Simulation summary

According to LAK, rhombohedral BaBiO3 (remark: doubtful: it includes the strain energy of another functional's geometry) has a ΔH_f of -2.0 eV per atom.
At the PBEsol level, Au2AgSn4 in R-3m shows a ΔH_f of -0.1 eV per atom.
According to r2SCAN, CuPt-ordered InGaSb2 has a ΔH_f of -0.2 eV per atom.
At the RPA@r²SCAN level, TaCu in R-3m (remark: doubtful: it includes the strain energy of another functional's geometry) shows a ΔH_f of 0.3 eV per atom.
At the SevenNet-l3i5 (machine-learned potential) level, Ca2Pb4Se3S3 in P2/m shows a ΔH_f of -1.0 eV per atom.
At the AM05 level, Hf2GaAl3 in R-3m shows a ΔH_f of -0.5 eV per atom.
According to TPSS, Y2Ir2Co in Immm has a ΔH_f of -0.6 eV per atom.
According to r²SCAN+rVV10, BiPbF7 in P-1 has a ΔH_f of -2.3 eV per atom.
According to r²SCAN+rVV10, Pt2Zr2MoWS12 in C2 (remark: doubtful: it includes the strain energy of another functional's geometry) has a ΔH_f of -0.9 eV per atom.
At the vdW-DF-C09 level, Y6CP2S3 in C2/m (remark: doubtful: it includes the strain energy of another functional's geometry) shows a ΔH_f of -1.9 eV per atom.
At the RPA@r²SCAN level, AsTe in Fm-3m shows a ΔH_f of 0.2 eV per atom.
At the r2SCAN level, CaPb2S3 in I4/mmm shows a ΔH_f of -1.3 eV per atom.
According to HSE06, USn2 in Cmmm (remark: doubtful: it includes the strain energy of another functional's geometry) has a ΔH_f of -0.5 eV per atom.
At the PBEsol level, AlB6As7 in R3 shows a ΔH_f of 0.0 eV per atom.
At the PBEsol+D3(BJ) level, MgHg2SSe2 in P3m1 (remark: doubtful: it includes the strain energy of another functional's geometry) shows a ΔH_f of -0.5 eV per atom.
At the HSE06 level, URhSn5 in P4/mmm shows a ΔH_f of -0.4 eV per atom.
At the HSE06 level, CsMg3ZnNAs2 in Pmm2 shows a ΔH_f of -0.4 eV per atom.
At the r²SCAN+D4 level, dry ice (CO2) shows a ΔH_f of -1.4 eV per atom.
At the r²SCAN+rVV10 level, WMo3S2Te6 in Imm2 shows a ΔH_f of -0.4 eV per atom.
At the PBEsol level, Nd2MnReGa2 in P-4m2 shows a ΔH_f of -0.1 eV per atom.
According to LDA, CrSbO4 in Cmmm has a ΔH_f of -1.8 eV per atom.
According to SevenNet-0 (machine-learned potential), Y2Ni4AlGe3 in P-4m2 has a ΔH_f of -0.7 eV per atom.
According to PET-OMat-S (machine-learned potential), YCo2In in Pmma has a ΔH_f of -0.3 eV per atom.
At the PET-OMat-S (machine-learned potential) level, CoRh3As4S4 in R3 shows a ΔH_f of -0.6 eV per atom.